Within r2SCAN+rVV10, a single Ir adatom on unpassivated Ti-terminated TiN(111) (remark: this method missed its lab check on barriers; the program warned about an electronic state; the slab's magnetism may be an artefact) is found to have an adatom migration barrier for hopping in the most favorable direction of 0.346 eV.

Ir adatom on Ir(111), ε_biax = +1.5% was studied in r2SCAN+rVV10 (remark: not checked against measurements), where its adatom migration barrier for hopping in the most favorable direction equals 0.474 eV.

Within PBEsol, a single Ta adatom on bare AlN(10-10) (remark: the same calculation in r2SCAN+rVV10 missed its lab check on barriers; assumes that the spin changes freely along the path) is found to have an adatom migration barrier for hopping in the most favorable direction of 0.981 eV and a ΔE_hop, second easiest direction of 3.515 eV.

a single W adatom on Au(111) was studied in r2SCAN+rVV10 (remark: this method missed its lab check on barriers; the adatom is metastable, as it's lower once it enters or rearranges the surface), where its adatom migration barrier for hopping in the most favorable direction equals 0.060 eV and its exchange-mechanism migration barrier of the adatom at the surface equals 0.273 eV.

an isolated Cu adatom on Ru(0001) covered with 0.25 ML of C was studied in RPBE (remark: not checked against measurements; the added element's arrangement is assumed), where its adatom migration barrier for hopping in the most favorable direction equals 0.207 eV.

Within r2SCAN+rVV10, a lone Mn adatom on an octahedrally coordinated (1T) HfS2 monolayer (remark: this method missed its lab check on barriers; may depend on the cell and k-mesh) is found to have an adatom migration barrier for hopping in the most favorable direction of 0.613 eV.

a single Cu adatom on one layer of pseudomorphic Pd on Mo(110) was studied in PBEsol (remark: not checked against measurements; the added element's arrangement is assumed), where its adatom migration barrier for hopping in the most favorable direction equals 0.329 eV.

a single H adatom on monolayer WSe2 was studied in HSE06//r2SCAN+rVV10 (remark: the same calculation in r2SCAN+rVV10 missed its lab check on barriers), where its adatom migration barrier for hopping in the most favorable direction equals 1.385 eV.

a single Ru adatom on W(110) with Au in a quarter of its top layer was studied in PBEsol (remark: not checked against measurements; the adatom is metastable, as it's lower once it enters or rearranges the surface; the added element's arrangement is assumed), where its adatom migration barrier for hopping in the most favorable direction equals 1.741 eV and its exchange-mechanism migration barrier of the adatom at the surface equals 0.899 eV.

a lone Co adatom on an Ta-doped Co(0001) surface (1/4 of top-layer sites substituted) was studied in RPBE (remark: not checked against measurements; the added element's arrangement is assumed), where its adatom migration barrier for hopping in the most favorable direction equals 0.704 eV and its exchange-mechanism migration barrier of the adatom at the surface equals 1.145 eV.

Within r2SCAN+rVV10, a single W adatom on Cu(100) with In in a quarter of its top layer (remark: not checked against measurements; the adatom is metastable, as it's lower once it enters or rearranges the surface; it may sink or react before it hops; functionals disagree on its spin; the added element's arrangement is assumed) is found to have an adatom migration barrier for hopping in the most favorable direction of 0.467 eV and an exchange-mechanism migration barrier of the adatom at the surface of 0.000 eV.

a single Cu adatom on H-terminated Si(111) (one H per surface Si atom) was studied in HSE06//r2SCAN+rVV10 (remark: the same calculation in r2SCAN+rVV10 missed its lab check on barriers; the adatom is metastable, as it's lower once it enters or rearranges the surface; the program warned about an electronic state), where its adatom migration barrier for hopping in the most favorable direction equals 0.050 eV.

a single Nb adatom on monolayer MoS2 was studied in PBEsol (remark: the same calculation in r2SCAN+rVV10 missed its lab check on barriers), where its adatom migration barrier for hopping in the most favorable direction equals 0.859 eV.

Within PBEsol, a single Mo adatom on Ta(110) with 0.25 ML Pt substituted into the top layer (remark: not checked against measurements; the added element's arrangement is assumed) is found to have an adatom migration barrier for hopping in the most favorable direction of 1.430 eV and an exchange-mechanism migration barrier of the adatom at the surface of 1.276 eV.

Within r2SCAN+rVV10, a lone Fe ad-atom on Ag(111) (remark: this method missed its lab check on barriers) is found to have an adatom migration barrier for hopping in the most favorable direction of 0.085 eV.

Within rev-vdW-DF2, O/α-Al2O3(0001) (single adatom, clean surface) (remark: the same calculation in r2SCAN+rVV10 missed its lab check on barriers) is found to have an adatom migration barrier for hopping in the most favorable direction of 1.338 eV.

a single Rh adatom on Rh(111) with Zr in a quarter of its top layer was studied in RPBE (remark: not checked against measurements; the added element's arrangement is assumed), where its adatom migration barrier for hopping in the most favorable direction equals 0.279 eV.

a single Cu adatom on Pd(111) was studied in RPBE (remark: the same calculation in r2SCAN+rVV10 missed its lab check on barriers; the slab's magnetism may be an artefact), where its adatom migration barrier for hopping in the most favorable direction equals 0.107 eV.

Within r2SCAN+rVV10, a single Co adatom on monolayer 1T-SnS2 (remark: this method missed its lab check on barriers; may depend on the cell and k-mesh) is found to have an adatom migration barrier for hopping in the most favorable direction of 1.169 eV.

an isolated Ir adatom on the bare RuAl(110) surface was studied in rev-vdW-DF2 (remark: the same calculation in r2SCAN+rVV10 missed its lab check on barriers), where its adatom migration barrier for hopping in the most favorable direction equals 0.671 eV.

Within rev-vdW-DF2, an isolated Rh adatom on clean Ta-terminated θ-TaN(0001) (remark: the same calculation in r2SCAN+rVV10 missed its lab check on barriers) is found to have an adatom migration barrier for hopping in the most favorable direction of 0.465 eV.

Within r2SCAN+rVV10, a lone Ti ad-atom on Pt(111) (remark: this method missed its lab check on barriers; the program warned about an electronic state) is found to have an adatom migration barrier for hopping in the most favorable direction of 0.244 eV.

Within rev-vdW-DF2, a single Ga adatom on bare GaN(10-10) (remark: the same calculation in r2SCAN+rVV10 missed its lab check on barriers) is found to have an adatom migration barrier for hopping in the most favorable direction of 0.276 eV and a ΔE_hop, second easiest direction of 0.998 eV.